Calculations on rhombohedral perovskite BiAlO3 with r2SCAN+rVV10 yield a bulk modulus K of 144 GPa.
Calculations on CaPb2TeO6 (P21/c) with r2SCAN yield a bulk modulus K of 96 GPa.
Calculations on Nb7Sb (P4/mmm) with PBE yield a bulk modulus K of 164 GPa.
With r2SCAN, we obtain for WMo2Si6 (Fmmm) (ISPIN = 1) a bulk modulus K of 224 GPa.
Calculations on KLaS2 (R-3m) with r2SCAN yield a bulk modulus K of 40 GPa.
With r2SCAN, we obtain for Cs2LiBiF6 (Fm-3m) a bulk modulus K of 38 GPa.
With r2SCAN, we obtain for Ni2Ir3Be (P4/mmm) a bulk modulus K of 279 GPa.
Calculations on Rb2PdC2 (P-3m1) with r2SCAN+rVV10 yield a bulk modulus K of 37 GPa.
Calculations on Ti3O2N2H (P-3m1) with PBE yield a bulk modulus K of 230 GPa.
With r2SCAN+U, we obtain for K2CoO3 (Cmce) a bulk modulus K of 40 GPa.
With r2SCAN, we obtain for Pd2ZnAl (Fm-3m) a bulk modulus K of 167 GPa.
With r2SCAN, we obtain for BaZnPb (P63/mmc) a bulk modulus K of 34 GPa.
Calculations on K2P3 (Fmmm) with r2SCAN+rVV10 yield a bulk modulus K of 21 GPa.
Calculations on SmOCl (R-3m) with r2SCAN+rVV10 yield a bulk modulus K of 41 GPa.
With PBE, we obtain for Dy2ReOsB4 (Pmn21) a bulk modulus K of 207 GPa.
With r2SCAN, we obtain for mixed-valence perovskite CsAuBr3 a bulk modulus K of 15 GPa.